Simulation summary

ωB97M-V//ωB97X-D3(BJ) gives gaseous SeCl(OMe) (name: chloro(methoxo)selenium) a Se 4p share of the extra electron's orbital in the relaxed anion of 81 %, a Cl 3p share of the extra electron's orbital in the relaxed anion of 13 % and a root-mean-square radius of the extra electron's orbital in the relaxed anion of 1.7 Å.
ωB97M-V//ωB97X-D3(BJ) gives gaseous SeOBr2 (name: dibromooxoselenium) a Se 4p share of the extra electron's orbital in the relaxed anion of 52 %, a O 2p share of the extra electron's orbital in the relaxed anion of 29 %, a Br 4p share of the extra electron's orbital in the relaxed anion of 18 % and a root-mean-square radius of the extra electron's orbital in the relaxed anion of 1.9 Å.
ωB97M-V//ωB97X-D3(BJ) gives gaseous Se(SiMe3) (name: (trimethylsilyl)selenium) a Se 4p share of the extra electron's orbital in the relaxed anion of 90 % and a root-mean-square radius of the extra electron's orbital in the relaxed anion of 1.7 Å.
ωB97M-V//ωB97X-D3(BJ) gives gaseous SeEtF (name: ethylfluoroselenium) a Se 4p share of the extra electron's orbital in the relaxed anion of 73 %, a F 2p share of the extra electron's orbital in the relaxed anion of 20 % and a root-mean-square radius of the extra electron's orbital in the relaxed anion of 1.8 Å.
ωB97M-V//ωB97X-D3(BJ) predicts that gaseous Se(SH) (name: (sulfanyl)selenium) has a Se 4p share of the extra electron's orbital in the relaxed anion of 80 %, a S 3p share of the extra electron's orbital in the relaxed anion of 18 % and a root-mean-square radius of the extra electron's orbital in the relaxed anion of 1.8 Å.
ωB97M-V//ωB97X-D3(BJ) gives gaseous Se(CF3)2 (name: bis(trifluoromethyl)selenium) a Se 4p share of the extra electron's orbital in the relaxed anion of 46 %, a C 2s share of the extra electron's orbital in the relaxed anion of 18 %, a C 2p share of the extra electron's orbital in the relaxed anion of 18 %, a F 2p share of the extra electron's orbital in the relaxed anion of 12 %, a share of the extra electron's orbital in the relaxed anion that lies outside the free atoms' occupied shells of 6 % and a root-mean-square radius of the extra electron's orbital in the relaxed anion of 1.9 Å.
ωB97M-V//ωB97X-D3(BJ) gives gaseous Se(SiH3) (name: (silyl)selenium) a Se 4p share of the extra electron's orbital in the relaxed anion of 90 %, a H 1s share of the extra electron's orbital in the relaxed anion of 7 % and a root-mean-square radius of the extra electron's orbital in the relaxed anion of 1.6 Å.
ωB97M-V//ωB97X-D3(BJ) predicts that gaseous Se2 (name: diselenium) has a Se 4p share of the extra electron's orbital in the relaxed anion of 98 % and a root-mean-square radius of the extra electron's orbital in the relaxed anion of 2.0 Å.
ωB97M-V//ωB97X-D3(BJ) gives gaseous SeHCl (name: chlorohydridoselenium) a Se 4p share of the extra electron's orbital in the relaxed anion of 63 %, a Cl 3p share of the extra electron's orbital in the relaxed anion of 34 % and a root-mean-square radius of the extra electron's orbital in the relaxed anion of 2.0 Å.